Relaxed structures from a DFT study of BCl3 adsorbed on bare tetragonal SrTiO3(001), SrO-ended

They can include metastable forms and reference structures, such as a clean host or a free molecule. Learned potentials proposed many of the starting structures, and made any amorphous part.

A slab (BCl3O56Sr24Ti16), relaxed in r2SCAN+rVV10 with the first 40 atoms held:
100
Lattice="11.0046 0 0 0 11.0046 0 0 0 29" pbc="T T F"
O 5.495 0.001 5
O 10.998 0.001 5
O 2.754 2.752 5
O 8.257 2.752 5
O 5.495 5.503 5
O 10.998 5.503 5
O 2.754 8.255 5
O 8.257 8.255 5
Sr 2.751 0.003 5.193
Sr 8.253 0.003 5.193
Sr 5.499 2.754 5.193
Sr 11.001 2.754 5.193
Sr 2.751 5.505 5.193
Sr 8.253 5.505 5.193
Sr 5.499 8.256 5.193
Sr 11.001 8.256 5.193
Ti 5.501 0.002 6.918
Ti 11.003 0.002 6.918
Ti 2.749 2.753 6.918
Ti 8.252 2.753 6.918
Ti 5.501 5.505 6.918
Ti 11.003 5.505 6.918
Ti 2.749 8.256 6.918
Ti 8.252 8.256 6.918
O 4.061 1.313 6.957
O 9.564 1.313 6.957
O 1.31 1.441 6.95
O 6.812 1.441 6.95
O 4.188 4.064 6.958
O 9.69 4.064 6.958
O 1.437 4.192 6.951
O 6.939 4.192 6.951
O 4.061 6.816 6.957
O 9.564 6.816 6.957
O 1.31 6.943 6.95
O 6.812 6.943 6.95
O 4.188 9.567 6.958
O 9.69 9.567 6.958
O 1.437 9.694 6.951
O 6.939 9.694 6.951
O 5.477 0.049 8.918
Sr 8.253 0.005 8.926
O 0.058 0.055 8.925
O 8.244 2.737 8.908
Sr 5.572 2.75 8.933
Sr 10.934 2.756 8.93
O 0.05 5.471 8.918
O 5.479 5.481 8.909
Sr 8.257 5.509 8.924
Sr 2.751 5.577 8.932
O 2.732 8.25 8.908
O 8.234 8.24 8.884
Sr 0.001 8.264 8.929
Sr 5.506 8.256 8.923
Sr 2.744 10.939 8.931
O 2.708 2.715 8.981
Ti 2.754 2.756 10.793
O 9.575 4.184 10.845
O 6.934 6.821 10.844
O 9.687 6.941 10.821
O 6.819 9.571 10.827
O 4.064 9.691 10.847
O 9.56 9.687 10.784
Ti 5.506 -0.001 10.938
O 6.935 1.322 10.902
O 9.7 1.449 10.889
Ti 8.264 2.756 10.936
O 6.826 4.072 10.866
O 4.05 4.164 10.932
Ti 0 5.508 10.943
Ti 5.512 5.509 10.921
O 1.434 6.824 10.903
O 4.182 6.937 10.863
Ti 2.755 8.264 10.935
Ti 8.263 8.264 10.875
O 1.326 9.584 10.888
Ti 0.001 0.003 10.968
O 4.16 1.456 11.011
O 1.343 4.048 11.025
O 1.459 1.349 11.125
Sr 5.537 8.25 12.65
Sr 5.576 2.784 12.72
Sr 8.255 5.533 12.651
Sr 2.787 5.573 12.716
Sr 10.968 8.251 12.666
Sr 8.249 10.961 12.663
O 8.276 2.786 12.829
Sr 10.934 2.778 12.752
O 5.538 5.541 12.806
O 10.885 5.552 12.811
O 2.785 8.279 12.829
O 8.262 8.263 12.789
Sr 2.807 10.93 12.755
O 5.536 10.891 12.811
O 10.834 10.85 12.807
O 2.922 2.912 13.205
B 2.827 2.826 14.54
Cl 1.494 1.476 15.101
Cl 4.451 2.285 15.436
Cl 2.241 4.448 15.416
